DFT results

[HISS+SOC] Al2B2P3Sb in P3m1: calculated energy band gap = 0.00 eV
[HSEsol] NbMoSnC in P-3m1: calculated energy band gap = 0.00 eV